First-principles data

| Compound | Space group | System | observed | Theory | Result |
|---|---|---|---|---|---|
| alpha-cristobalite GeO2 | P41212 | Te substituting for Ge, 1 in 8 | undoped GeO2 (rutile, P42/mnm): band gap = 4.68 eV | mTASK | calculated widest band gap in the vicinity of the Fermi level 4.538 eV; calculated gap between the highest occupied and lowest unoccupied levels 4.538 eV |
| BeH2O2 | P2_12_12_1 | Au substituting for Be, 1 in 8 | - | HSE06 | calculated widest band gap in the vicinity of the Fermi level 2.701 eV; calculated gap between the highest occupied and lowest unoccupied levels 2.027 eV; total magnetization of the cell 1 Bohr magnetons; largest atomic spin magnetic moment 0.534 Bohr magnetons |